{"compound": "Hf7N8W", "space_group": "Fm-3m", "method": "r2SCAN+rVV10", "volume [Å³/atom]": 11.3}